DFT results

Ga4TeSe2S (space group P3m1), P3m1 order with 0% unlike pairs
functional: r2SCAN+D4
remark: doubtful: it includes the strain energy of another functional's geometry
energy relative to the P3m1 order with 25% unlike pairs: -0.253 meV/atom

trigonal TiSiC$_2$ (space group P3m1, no. 156), P3m1 site ordering, fraction of unlike pairs = 12%
functional: GGA-PBEsol
remark: doubtful: it includes the strain energy of another functional's geometry
energy relative to the P3m1 order with 25% unlike pairs: -29.61 meV/atom

Ga2NP (space group P3m1), P3m1 order with 12% unlike pairs
functional: GGA-PBE
energy relative to the P3m1 order with 25% unlike pairs: -10.20 meV/atom

trigonal ordered Ga$_{0.5}$Al$_{0.5}$N (space group P3m1, no. 156), P3m1 site ordering, fraction of unlike pairs = 50%
functional: GGA-PBE
energy relative to the P3m1 order with 25% unlike pairs: 1.183 meV/atom

hexagonal ordered ZnSe$_{0.5}$S$_{0.5}$ (space group P6$_3$mc, no. 186), P3m1 site ordering, fraction of unlike pairs = 50%
functional: GGA-PBEsol
energy relative to the P3m1 order with 25% unlike pairs: 0.251 meV/atom

trigonal ordered Hg$_{0.5}$Zn$_{0.5}$Se (space group P3m1, no. 156), P3m1 site ordering, fraction of unlike pairs = 38%
functional: PBE+D3(BJ)
remark: doubtful: it includes the strain energy of another functional's geometry
energy relative to the P3m1 order with 25% unlike pairs: -1.338 meV/atom

SnSiC2 (space group P3m1), P3m1 order with 12% unlike pairs
functional: GGA-PBEsol
energy relative to the P3m1 order with 25% unlike pairs: 6.371 meV/atom

trigonal ordered Ga$_{0.625}$Al$_{0.375}$As (space group P3m1, no. 156), P3m1 site ordering, fraction of unlike pairs = 38%
functional: GFN1-xTB (tight binding)
energy relative to the P3m1 order with 25% unlike pairs: -5.908 meV/atom

trigonal ordered In$_{0.5}$Ga$_{0.5}$P (space group P3m1, no. 156), P3m1 site ordering, fraction of unlike pairs = 38%
functional: PET-MAD-S 1.6 (machine-learned potential)
energy relative to the P3m1 order with 25% unlike pairs: 0.355 meV/atom

trigonal ordered GaSb$_{0.5}$As$_{0.5}$ (space group P3m1, no. 156), P3m1 site ordering, fraction of unlike pairs = 12%
functional: r²SCAN
remark: doubtful: it includes the strain energy of another functional's geometry
energy relative to the P3m1 order with 25% unlike pairs: -1.950 meV/atom

Ti4S5Se3 (space group P3m1), P3m1 order with 10% unlike pairs
functional: rev-vdW-DF2
remark: doubtful: it includes the strain energy of another functional's geometry
energy relative to the P3m1 order with 25% unlike pairs: -0.017 meV/atom

trigonal TaSiC$_2$ (space group P3m1, no. 156), P3m1 site ordering, fraction of unlike pairs = 12%
functional: LAK
remark: doubtful: it includes the strain energy of another functional's geometry
energy relative to the P3m1 order with 25% unlike pairs: -37.45 meV/atom

trigonal ordered Hg$_{0.5}$Zn$_{0.5}$S (space group P3m1, no. 156), P3m1 site ordering, fraction of unlike pairs = 12%
functional: GGA-PBEsol
energy relative to the P3m1 order with 25% unlike pairs: -0.869 meV/atom

trigonal ordered In$_{0.5}$Ga$_{0.5}$N (space group P3m1, no. 156), P3m1 site ordering, fraction of unlike pairs = 12%
functional: GFN1-xTB (tight binding)
energy relative to the P3m1 order with 25% unlike pairs: 16.76 meV/atom

trigonal MgCd$_3$Zn$_2$O$_6$ (space group P3m1, no. 156), P3m1 site ordering, fraction of unlike pairs = 0%
functional: GGA-PBE
energy relative to the P3m1 order with 25% unlike pairs: -1.292 meV/atom

trigonal ordered In$_{0.5}$Al$_{0.5}$N (space group P3m1, no. 156), P3m1 site ordering, fraction of unlike pairs = 38%
functional: r²SCAN
remark: doubtful: it includes the strain energy of another functional's geometry
energy relative to the P3m1 order with 25% unlike pairs: -0.882 meV/atom

Cd2SSe (space group P3m1), P3m1 order with 12% unlike pairs
functional: vdW-DF-C09
remark: doubtful: it includes the strain energy of another functional's geometry
energy relative to the P3m1 order with 25% unlike pairs: -0.181 meV/atom

Cd2STe (space group P63mc), P3m1 order with 50% unlike pairs
functional: PBE+D3(BJ)
energy relative to the P3m1 order with 25% unlike pairs: 2.444 meV/atom

trigonal NbSiC$_2$ (space group P3m1, no. 156), P3m1 site ordering, fraction of unlike pairs = 12%
functional: PET-OMAD-S (machine-learned potential)
energy relative to the P3m1 order with 25% unlike pairs: -42.63 meV/atom